Computed values

r²SCAN+rVV10 run on KCu₂Cl₄F in #14 finished: volume = 21.3 Å³/atom
r2SCAN meta-GGA run on Ag₂NbO₃ in #123 finished: net magnetic moment = 0.00 μB/atom
r2SCAN meta-GGA run on lautite (CuAsS) in Pnma, (011) surface finished: surface energy = 0.45 J/m2
r2SCAN meta-GGA run on CaCo₃O₆(3 1 2) surface in #63 finished: surface energy = 1.40 J/m2
r2SCAN meta-GGA run on VMnC in #129 finished: largest atomic moment = 3.09 μB, magnetisation = 0.00 T, size of the spin polarisation at Fermi level = 0.00 %, lead of parallel spins over the best other order = -210 meV per magnetic atom
r2SCAN meta-GGA run on Ag₂Hg₂GeO₅ in #5 finished: density = 8.36 g/cm³, energy above competing phases = 12 meV/atom, cohesive energy = 3.22 eV/atom
r²SCANh run on gamma-In2Se3 in P61 finished: calculated least direct gap = 2.11 eV, calculated band gap with spin-orbit coupling = 2.02 eV, density = 5.21 g/cm³, energy above competing phases = -23 meV/atom; vs measured: band gap = 1.81 eV (γ); In2Se3 (P63/mmc): density = 5.67 g/cm³
r2SCAN meta-GGA run on YFe₂GeC in #63 finished: net magnetic moment = 0.00 μB/atom